Simulation summary

transition-state theory on r2SCAN+rVV10 predicts that Hf(NO3)4 adsorbed on a full inhibitor layer of acetic acid (bound by AcOH + OH* → C2H3O2* + H2O; 6.7 per nm²) on a-HfO2 with an OH site density of 6.7 sites/nm² (1.19 nm² surface unit cell, gas-phase pressure of 10 Pa) (remark: not checked against measurements; one patch of a glass that a learned potential made; with estimated vibrations) has a base-10 logarithm of the equilibrium fractional coverage of the intact adsorbate at 250 °C, without reactions of -0.3.